- VNa3O4 (R3c), ion: Na, by: vacancy: the learned potential PET-MAD (on structures that it relaxed and DFT didn't) migration barrier for Na by vacancies, by a learned potential 0.09 eV, migration barrier for Na by vacancies in all three directions, by a learned potential 0.50 eV
- KNaHgO2 (P4/nmm), ion: Na, by: vacancy: the learned potential PET-MAD (on structures that it relaxed and DFT didn't) migration barrier for Na by vacancies, by a learned potential 0.36 eV
- Na2CO3 (C2/m), ion: Na, by: vacancy: the learned potential PET-MAD (on structures that it relaxed and DFT didn't) migration barrier for Na by vacancies, by a learned potential 0.38 eV, migration barrier for Na by vacancies in all three directions, by a learned potential 0.50 eV
- CoNiNaO4 (P2/m), ion: Na, by: vacancy: the learned potential PET-MAD (on structures that it relaxed and DFT didn't) migration barrier for Na by vacancies, by a learned potential 0.63 eV